{"compound": "MoPd₆Zn", "space_group": "No. 123", "system": "neutral B in an interstitial position (Bᵢ), relative to the pure elements, supercell of 32 atoms", "method": "SG4", "remark": "doubtful: it includes the strain energy of another functional's geometry", "formation enthalpy [eV]": 0.10}
{"compound": "Ba3PbSn2O9", "space_group": "P-3m1", "system": "neutral Ba vacancy (site 2 of 2), 30-atom cell, from the pure elements", "method": "r2SCAN meta-GGA", "formation enthalpy [eV]": 10.26}
{"compound": "Y2Sc4InN7", "space_group": "R-3m", "system": "neutral Sc vacancy (site 2 of 2), 42-atom cell, from the pure elements", "method": "r2SCAN+D3(BJ)", "formation enthalpy [eV]": 10.48}
{"compound": "MgGa5", "space_group": "R32", "system": "neutral Ga-on-Mg antisite, 24-atom cell, Ga-rich", "method": "HSE06 hybrid DFT", "remark": "doubtful: it includes the strain energy of another functional's geometry", "formation enthalpy [eV]": 0.50}
{"compound": "Sc2Pd2Ga", "space_group": "Immm", "system": "neutral Ga interstitial, 30-atom cell, from the pure elements", "method": "SOGGA", "remark": "doubtful: it includes the strain energy of another functional's geometry", "formation enthalpy [eV]": -0.48}
{"compound": "CdZnSSe", "space_group": "Pmm2", "system": "neutral S vacancy (site 1 of 3), 24-atom cell, from the pure elements", "method": "HSE06 hybrid DFT", "remark": "doubtful: it includes the strain energy of another functional's geometry", "formation enthalpy [eV]": 3.08}
{"compound": "SrPd₂S₄", "space_group": "No. 11", "system": "neutral antisite S on the Pd sublattice (SPd) (site 1 of 2), relative to the pure elements, supercell of 28 atoms", "method": "GGA-PBEsol", "formation enthalpy [eV]": 1.77}
{"compound": "Fe₄PdNi₇", "space_group": "No. 2", "system": "neutral antisite Ni on the Fe sublattice (NiFe) (next to 3 Fe, 8 Ni and 1 Pd), relative to the pure elements, supercell of 24 atoms", "method": "r2SCAN+rVV10", "remark": "doubtful: it includes the strain energy of another functional's geometry", "formation enthalpy [eV]": -0.03}